Computed values

La$_{4}$AlGe$_{3}$ [Pmm2, No. 25]
functional: r²SCAN
lanthanum 5d density of states at the Fermi energy per eV per lanthanum atom: 0.69
lanthanum 4f density of states at the Fermi energy per eV per lanthanum atom: 0.071
aluminum 3p density of states at the Fermi energy per eV per aluminum atom: 0.30
germanium 4s density of states at the Fermi energy per eV per germanium atom: 0.022
germanium 4p density of states at the Fermi energy per eV per germanium atom: 0.18

La$_{2}$CoIrN [P4/mmm, No. 123]
functional: r²SCAN
reflectance (λ = 450 nm): 51 %
reflectance (λ = 550 nm): 56 %
reflectance (λ = 633 nm): 56 %
reflectance (λ = 650 nm): 55 %